Calculated properties

Calculations on the band of the symmetric Si-Cl stretch of Cl bonded to Si (mixed with the Si-Si stretch of Si bonded to three Cl and Si; one mode per cell) at the reacting site after the step SiHCl3(g) → SiCl3* + H* (at two bonded surface atoms (bare Si and bare Si)) on H/Si(110) (H-capped everywhere but the reacting site) (1.3 nm² cell) with PBEsol (remark: the product may have lower forms) yield a harmonic wavenumber of 518 cm-1.

With r2SCAN+rVV10, we obtain for the band of the scissor of NH2 bonded to Si (the higher in wavenumber of 2 such; 4 modes per cell) on α-cristobalite SiO2(101) with 4.9 NH2 per nm² (1.6 nm² cell) (remark: such values missed their lab check in r2SCAN+rVV10; one of several forms of this termination) a harmonic wavenumber (intensity-weighted mean) of 1597 cm-1 and a harmonic wavenumber with D in place of H of 1195 cm-1.